RPBE on rescaled r2SCAN geometries predicts that the bound He–vacancy pair, with the vacancy on the Zr site, in cubic ZrN (Fm-3m, no. 225) (remark: not checked against measurements) has a log₁₀ c_v for 50% He trapping at 100 °C (c_v in vacancies per host atom) of -45.6, a log₁₀ c_v for 50% He trapping at 400 °C (c_v in vacancies per host atom) of -25.5 and a log₁₀ c_v for 50% He trapping at 800 °C (c_v in vacancies per host atom) of -16.2.
harmonic transition-state theory on RPBE//rev-vdW-DF2 predicts that the reaction TiCpCl3* + Si* → TiCpCl2* + SiCl* on Si-terminated TiSi(210) (axes b < c < a) (remark: the saddle is only one stage's, and another may be higher; DFT didn't follow the whole path) has a base-10 logarithm of the per-site forward rate constant in s⁻¹ at 200 °C and unit coverages of 6.5, a base-10 logarithm of the per-site forward rate constant in s⁻¹ at 300 °C and unit coverages of 7.5, a base-10 logarithm of the per-site forward rate constant in s⁻¹ at 400 °C and unit coverages of 8.2 and a 300 °C reverse rate constant per site at unit coverages, log10(k/s⁻¹) of 5.9.
r2SCAN+rVV10 predicts that a 6-atom Co nucleus on low-cristobalite SiO2(101) covered with 4.9 NH2 per nm² (lowest flat-lying form) (remark: the surface is metastable, as it has a lower form; the flat form isn't level) has a shortest Co-Co bond length in the cluster of 2.23 Å, a minimum distance to surface N atoms of 2.00 Å, a Q_Bader of the cluster of 0.01 e, a net Hirshfeld spin moment of the cluster of 12.0 μ_B and a cluster–support adhesion energy, E_adh (gas-phase cluster fixed in the adsorbed geometry as reference, positive for binding) of 2.58 eV.
r²SCAN gives a F–H defect pair (F_O–H_i) in ZnO (net spin 1 μB at charge +1 and 0 μB at charge 0) (remark: one charge is never the lowest (negative U); the pair isn't bound at some charges; one vibration describes it poorly; from an extrapolated curve; such barriers missed their lab check, and real ones can be far lower) a Marcus electron-capture barrier, q = +1 of 0.01 eV and a ΔE_b for h⁺ capture (Marcus), initial charge state 0 of 0.05 eV.